Task: estimate the r2SCAN+rVV10 result for monoclinic RuAuTe4 (#10).
Answer: formation energy E_f of the most favorable swap defect between two different elements 1.37 eV

Task: estimate the r2SCANh result for ilmenite BiNaO3 (#148).
Answer: formation energy from the elements -1.24 eV per atom